Simulation summary

With r²SCAN, we obtain for Ni8YCa3 in R3m a ΔEf of -0.18 eV per atom. Calculations on AgSrAs in P63/mmc with r²SCAN yield a ΔEf of -0.92 eV per atom. With r²SCAN, we obtain for Mg14ZrCd in P-6m2 a ΔEf of 0.00 eV per atom. With r²SCAN, we obtain for cubic zirconium oxide in Fm-3m a ΔEf of -3.69 eV per atom. In experiments on ZrO2 (phase not stated), the formation enthalpy is -3.8023 eV/atom (298 K). Calculations on Mg3TeSe2 in Cc with r2SCAN+rVV10 yield a ΔEf of -1.30 eV per atom. Calculations on Zn4CdTe4Se in Imm2 with HSE yield a ΔEf of -0.65 eV per atom. Calculations on Zr2N in P42/mnm with r²SCAN yield a ΔEf of -1.38 eV per atom. With r²SCAN, we obtain for ZrIn31N32 in Pm-3m a ΔEf of 0.01 eV per atom.